Computed values

Pd5CuIn2 (#55), neutral N_{i}, 32-atom simulation cell by PBEsol => electronic density of states near the Fermi level (within about 0.4 eV) 0.341 states/eV per atom
Pd4BiAs3 (100) (#44), film thickness 9.7 Å by PBEsol => electronic density of states near the Fermi level (within about 0.2 eV) 0.350 states/eV per atom
HfTiS4 (#12) by PET-MAD-S 1.6+D3(BJ) (machine-learned potential) => isotropic shear modulus μ (Hill approximation) 26.62 GPa, Hill-averaged Young's modulus 65.88 GPa, Poisson's ratio from the Hill-averaged bulk and shear moduli 0.237
LaFeF6 (001) (#225), film thickness 4.3 Å by HSE12 => largest atomic spin magnetic moment 4.373 Bohr magnetons
K2SrCd2O4 (#12), neutral Sr_{Cd}, pure-element reservoirs, 27-atom supercell by LDA (remark: doubtful: it includes the strain energy of another functional's geometry) => formation enthalpy -2.76 eV
NiTa2O6 (P42/mnm), (100) surface, 7.1 Å film by r²SCAN+rVV10 => conduction band minimum below the vacuum level 5.57 eV
RbMgH2F (P4/mmm), neutral Mg interstitial, 40-atom cell, from the pure elements by MACE-MPA-0 (machine-learned potential) => formation enthalpy 5.39 eV
La3Te2S (11-20) (#164), film thickness 8.6 Å by SevenNet-0 (machine-learned potential) => surface energy 0.55 J m⁻²
Ga7AlTeSe7 (P3m1), neutral Se vacancy (site 6 of 7), 48-atom cell, from the pure elements by r²SCAN+D3(BJ) => formation enthalpy 3.35 eV
Y2Fe3Al (10-10) (#194), film thickness 4.5 Å by PBEsol+DMFT => maximum long-time d-shell magnetic moment in the paramagnetic phase 2.406 Bohr magnetons, largest instantaneous d-electron local moment 2.631 Bohr magnetons
FeCoSn4 (100) (#97), film thickness 12.6 Å by PBEsol+DMFT => maximum long-time d-shell magnetic moment in the paramagnetic phase 1.344 Bohr magnetons, largest instantaneous d-electron local moment 2.064 Bohr magnetons, quasiparticle mass renormalisation 2.201
wolframite nickel(II) tungstate, Fe_{Ni}, site fraction 1/4 by PBEsol+DMFT => maximum long-time d-shell magnetic moment in the paramagnetic phase 3.723 Bohr magnetons, largest instantaneous d-electron local moment 3.764 Bohr magnetons
L12 CoPt3, Cd_{Pt}, site fraction 1/24 by HSE06 (remark: doubtful: it includes the strain energy of another functional's geometry) => substitution energy E_sub 0.15 eV
Ba2Au2Sn (#12) by PBEsol => average volume per atom 29.4 Å³ per atom
Rb2LiVS4 (Fddd), (010) surface, 9.8 Å film by PBEsol => valence band maximum below the vacuum level 5.09 eV
Ca2La2Ru (#123), neutral V_{Ca} (12-fold site), pure-element reservoirs, 30-atom supercell by PET-MAD-S 1.6 (machine-learned potential) => formation enthalpy 0.91 eV
zinc tetracyanoborate, neutral V_{C} (site 2 of 2) in a sheet, 19-atom simulation cell by r²SCAN (remark: doubtful) => valence band maximum below the vacuum level 8.98 eV
MgCd3Zn2O6 (#8), In_{Cd} (site 1 of 3), site fraction 1/6 by r²SCAN => lattice parameter a 18.24 Å, cell parameter along the b axis 3.421 Å, lattice parameter c 5.294 Å, mean distance between the dopant and its 4 nearest neighbours 2.134 Å, volume change per atom -0.303 %
Pt2AuSn6 (P-31m) by SevenNet-l3i5 (machine-learned potential) => B0 75 GPa
SnSiGe2 (#44) by SevenNet-0 (machine-learned potential) => average volume per atom 25.6 Å³ per atom
Zr3Ir2RhAl3 (10-10) (#189), film thickness 6.1 Å by HSE06 (remark: doubtful: it includes the strain energy of another functional's geometry) => surface energy 2.20 J m⁻²
Ti5V7 (10-10) (#164), film thickness 8.6 Å by r²SCAN => WF 4.07 eV
WRu12 (Im-3), (001) surface, 10.7 Å film by HISS => WF 4.92 eV
Si2GeSn (110) (#42), 13.0 Å film with H-terminated surfaces by HISS => theoretical band gap Eg 1.24 eV